[r2SCAN meta-GGA] MgPd3Al2 (P4/mmm): abs. cross section per particle volume (small sphere in water, 400–700 nm) = 36 μm²/μm³, abs. cross section per particle volume (small sphere in water, 700–1350 nm) = 1.8 μm²/μm³
[r2SCAN meta-GGA] Nb5Mo4Ir (P4/mmm): abs. cross section per particle volume (small sphere in water, 400–700 nm) = 11 μm²/μm³, abs. cross section per particle volume (small sphere in water, 700–1350 nm) = 3.1 μm²/μm³